Q: What does ωB97X-D3(BJ) give for the gas-phase metathesis [Pt(acac)2] + Zn(C2H5)2 → [Pt(C2H5)(acac)] + Zn(C2H5)(acac) (acac: acetylacetonate)?
A: The activation entropy at 298 K and 1 bar relative to the separated reactants on the singlet surface is -177.3 J/(mol K) and the ZPE(TS) − ΣZPE(isolated reactants) for the singlet path is -2.3 kJ/mol.

Task: estimate the ωB97X-D3(BJ) result for the gas-phase reaction Si(CH3)3(OCH3) + SiF(OH)(OSiH3)2 → Si(CH3)3(OSiF(OSiH3)2) + CH3OH (second reactant: a molecular model of a silanol beside a fluoride; surface modeled: silica).
Answer: activation entropy at 298 K and 1 bar relative to the separated reactants on the singlet surface -225.8 J/(mol K) and ZPE(TS) − ΣZPE(isolated reactants) for the singlet path 7.2 kJ/mol

Task: estimate the ωB97X-D3(BJ) result for the protolytic ligand substitution of WF6(g) with (CH3)2NNH2(g) that produces W(CH3N(CH3)NH)F5(g) and releases HF(g).
Answer: activation entropy at 298 K and 1 bar relative to the separated reactants on the singlet surface -186.7 J/(mol K) and ZPE(TS) − ΣZPE(isolated reactants) for the singlet path -1.2 kJ/mol

Q: What does ωB97X-D3(BJ) give for the gas-phase protolysis BCl3 + N2H4 → BCl2NHNH2 + HCl?
A: The activation entropy at 298 K and 1 bar relative to the separated reactants on the singlet surface is -152.2 J/(mol K) and the ZPE(TS) − ΣZPE(isolated reactants) for the singlet path is -3.1 kJ/mol.

Q: What does ωB97X-D3(BJ) give for the gas-phase abstraction pathway from GeCl2 + SiH3 to GeCl + SiH3Cl?
A: The S(TS) − S(separated reactants) at 298 K and 1 bar on the doublet spin surface is -147.9 J/(mol K) and the change in zero-point energy on going from the free reactants to the doublet transition state is 10.0 kJ/mol.

Task: estimate the ωB97X-D3(BJ) result for the gas-phase reaction HfCl4 + B(OH)(OSiH3)2 → Hf(OB(OSiH3)2)Cl3 + HCl (second reactant: a molecular model of boron's hydroxyl; surface modeled: silica) (remark: another of the model's groups binds in the highest saddle, which may lie too low).
Answer: activation entropy at 298 K and 1 bar relative to the separated reactants on the singlet surface -178.3 J/(mol K) and ZPE(TS) − ΣZPE(isolated reactants) for the singlet path -11.0 kJ/mol

Task: estimate the ωB97X-D3(BJ) result for the gas-phase proton-transfer reaction SiH(CH3)3 + HCOOH → SiH(CH3)2(OCHO) + CH4.
Answer: activation entropy at 298 K and 1 bar relative to the separated reactants on the singlet surface -168.8 J/(mol K) and ZPE(TS) − ΣZPE(isolated reactants) for the singlet path -3.5 kJ/mol

Task: estimate the ωB97X-D3(BJ) result for the gas-phase protolysis Rh(Me-amd)(CO)2 + HCOOH → Rh(HCOO)(CO)2 + HMe-amd (HMe-amd: N,N'-dimethylacetamidine, Me-amd: N,N'-dimethylacetamidinate).
Answer: activation entropy at 298 K and 1 bar relative to the separated reactants on the singlet surface -193.2 J/(mol K) and ZPE(TS) − ΣZPE(isolated reactants) for the singlet path 2.4 kJ/mol